## ZnAl2S4 (I-4), no spin
r2SCAN+rVV10 results
formation energy: -1.20 eV/atom

## NiFe2Cl6 (C2/c)
r2SCAN+U+rVV10 results
formation energy: -1.16 eV/atom

## BiNi2AlO6 (Pna21)
r2SCAN+U+rVV10 results
formation energy: -1.68 eV/atom

## Zn2MoSiN4 (#7)
r2SCAN results
formation energy: -0.65 eV/atom

## Ga5C (C2)
r2SCAN results
formation energy: 0.03 eV/atom

## GaHfN (#31)
r2SCAN results
formation energy: -1.20 eV/atom

## Sr2CoSe4 (#14)
r2SCAN results
formation energy: -1.45 eV/atom

## TiW3Si2 (P1)
r2SCAN results
formation energy: -0.33 eV/atom

## Ca4AuSb3 (C2/m)
r2SCAN results
formation energy: -1.07 eV/atom

## GeW2S6 (#2)
r2SCAN+rVV10 results
formation energy: -0.71 eV/atom

## ScGaSiO5 (P21/c)
r2SCAN results
formation energy: -2.97 eV/atom

## ZnRh2SiS6 (C2/m)
r2SCAN+rVV10 results
formation energy: -0.67 eV/atom

## Nb3S4 (#186)
r2SCAN+rVV10 results
formation energy: -1.22 eV/atom

## Mn4VO5 (#87)
r2SCAN+U results
formation energy: -2.00 eV/atom

## V2W2O9 (#167)
r2SCAN results
formation energy: -2.43 eV/atom

## Bi2GeS5 (#14)
r2SCAN+rVV10 results
formation energy: -0.42 eV/atom